Q: What does harmonic transition-state theory on optB88-vdW//rev-vdW-DF2 give for the reaction CCHCHCHC* → CHCHCHC* + C* on Si/Ti-terminated C54-TiSi2(131) (axes a < b < c) (remark: the same calculation in rev-vdW-DF2 missed its lab check on barriers; the surface itself rearranges)?
A: The log10 of the backward rate constant in s⁻¹ (300 °C, per site at unit coverages) is 0.1.

Task: estimate the harmonic transition-state theory on rev-vdW-DF2 result for NH3* → NH2* + H* on Mo(321) already carrying 9.0 × 10¹⁴ C adatoms/cm² (simulation cell of 1.11 nm² in the surface plane) (remark: this method missed its lab check on clean surfaces' barriers; the surface itself rearranges; the layer rearranges into a higher form than its reference, and a lower one may exist; the search may have missed a lower arrangement of the layer; may include a further rebuilding of the surface).
Answer: log10 of the backward rate constant in s⁻¹ (300 °C, per site at unit coverages) -0.1